{"formula": "P(010) (Cmce) covered by IrO2(100) (P42/mnm)", "xc": "r2SCAN+rVV10", "minimum atom–atom distance between film and substrate [Å]": 1.59, "interfacial dipole energy [eV]": 2.06}
{"formula": "amorphous MgSiO3 on GaN", "xc": "r2SCAN with hybrid band edges", "remark": "a learned potential made the glass", "valence band offset (barrier for holes) [eV]": 1.794}